{"formula": "the gas-phase reaction MoO2Br → MoO2 + Br", "xc": "ωB97M(2)//PBE0-D3(BJ)", "remark": "not checked against measurements", "298 K enthalpy of reaction [kJ mol⁻¹]": 391.3}
{"formula": "gas-phase reaction Si(OCH3)3(CH2CH2CH3) + SiH(OSiH3)3 → Si(OCH3)2(CH2CH2CH3)(Si(OSiH3)3) + CH3OH", "case": "second reactant: a molecular model of a hydride; surface modeled: silica", "xc": "PBE0-D3(BJ)//ωB97X-D3(BJ)", "remark": "not checked against measurements", "H(products) − H(reactants) at 298 K [kJ mol⁻¹]": 115.6}
{"formula": "gas-phase reaction CH3CHCHN(CH3)CH3 → CH3N(CH3)CHCHCH2 + H", "xc": "rev-vdW-DF2//PBE0-D3(BJ)", "remark": "not checked against measurements", "298 K enthalpy of reaction [kJ mol⁻¹]": 340.3}
{"formula": "gas-phase reaction Ru(cyclo[CHCHCHCHN])(EtCp) + Si(NH2)4 → Ru(EtCp)(NH2) + Si(NH2)3(cyclo[NCHCHCHCH])", "case": "second reactant: a molecular model of an amino group; surface modeled: silicon nitride", "xc": "ωB97M-V//ωB97X-D3(BJ)", "remark": "not checked against measurements", "H(products) − H(reactants) at 298 K [kJ mol⁻¹]": 196.5, "ΔrG(100 °C, 1 bar) [kJ mol⁻¹]": 182.9, "ΔrG(200 °C, 1 bar) [kJ mol⁻¹]": 179.7, "ΔrG(300 °C, 1 bar) [kJ mol⁻¹]": 176.6, "ΔrG(400 °C, 1 bar) [kJ mol⁻¹]": 173.6}
{"formula": "AlCl₃ + AlH(CH₃)₂ → AlHCl₂ + Al(CH₃)₂Cl (gas-phase ligand exchange)", "xc": "PW6B95-D3(BJ)//ωB97X-D3(BJ)", "remark": "not checked against measurements", "H(products) − H(reactants) at 298 K [kJ mol⁻¹]": -27.9}
{"formula": "gas-phase reaction Sc(MeCp)3 → Sc(cyclo[C(CH2)CHCHCHCH])(MeCp) + MeCpH", "case": "MeCpH: 1-methylcyclopentadiene", "xc": "ωB97M-V//PBE0-D3(BJ)", "remark": "not checked against measurements", "298 K enthalpy of reaction [kJ mol⁻¹]": 202.5}
{"formula": "the gas-phase reaction SiH2Cl2 + H2O → SiH2Cl(OH) + HCl", "xc": "PBE0-D3(BJ)", "molar enthalpy of reaction, Δ_rH_m, at 298 K [kJ mol⁻¹]": -2.8, "reaction entropy at 298 K and 1 bar [J/(mol K)]": 6}
{"formula": "the gas-phase reaction MoI3 + NH3 → MoI2(NH2) + HI", "xc": "CCSD(T)//PBE0-D3(BJ)", "remark": "not checked against measurements", "molar enthalpy of reaction, Δ_rH_m, at 298 K [kJ mol⁻¹]": 52.1}
{"formula": "the gas-phase reaction Mo(NtBu)2(OiPr)2 → Mo(NtBu)2(OH)(OiPr) + propene", "xc": "ωB97M(2)//PBE0-D3(BJ)", "remark": "not checked against measurements", "molar enthalpy of reaction, Δ_rH_m, at 298 K [kJ mol⁻¹]": 76.6}
{"formula": "gas-phase reaction AlCl₃ + HCOOH → Al(HCOO)Cl₂ + HCl", "xc": "ωB97M-V//ωB97X-D3(BJ)", "H(products) − H(reactants) at 298 K [kJ mol⁻¹]": -55.5, "ΔrG(100 °C, 1 bar) [kJ mol⁻¹]": -45.2, "ΔrG(200 °C, 1 bar) [kJ mol⁻¹]": -42.6, "ΔrG(300 °C, 1 bar) [kJ mol⁻¹]": -40.2, "ΔrG(400 °C, 1 bar) [kJ mol⁻¹]": -37.9}
{"formula": "gas-phase reaction Al(CH3CH(CH2)CH3)2(N(CH3)2) → Al(CH3CH(CH2)CH3)(N(CH3)2) + CH3CH(CH2)CH3", "xc": "r²SCAN-D4//PBE0-D3(BJ)", "remark": "not checked against measurements", "298 K enthalpy of reaction [kJ mol⁻¹]": 300.2}
{"formula": "gas-phase reaction AlMe2(NHMe) → AlHMe2 + HN=CH2", "xc": "CCSD(T)//PBE0-D3(BJ)", "remark": "not checked against measurements", "molar enthalpy of reaction, Δ_rH_m, at 298 K [kJ mol⁻¹]": 200.0}
{"formula": "the gas-phase reaction Sc(OEt)3 + NH3 → Sc(NH2)(OEt)2 + EtOH", "xc": "CCSD(T)//PBE0-D3(BJ)", "remark": "not checked against measurements", "molar enthalpy of reaction, Δ_rH_m, at 298 K [kJ mol⁻¹]": 76.9}
{"formula": "the gas-phase reaction Al(CH3CH(CH3)O)(N(CH3)2)2 → Al(CH3CH(CH3)O)(N(CH3)2) + N(CH3)2", "xc": "r²SCAN+rVV10//PBE0-D3(BJ)", "remark": "not checked against measurements", "298 K enthalpy of reaction [kJ mol⁻¹]": 349.7}
{"formula": "gas-phase reaction InH2(NEt2) → InH2(NHEt) + C2H4", "xc": "ωB97M(2)//PBE0-D3(BJ)", "remark": "not checked against measurements", "molar enthalpy of reaction, Δ_rH_m, at 298 K [kJ mol⁻¹]": 75.7}
{"formula": "the gas-phase reaction Sc(Me-amd)3 → Sc(CH3NC(CH3)NCH2)(Me-amd)2 + H", "case": "Me-amd: N,N'-dimethylacetamidinate", "xc": "rev-vdW-DF2//PBE0-D3(BJ)", "remark": "not checked against measurements", "298 K enthalpy of reaction [kJ mol⁻¹]": 340.8}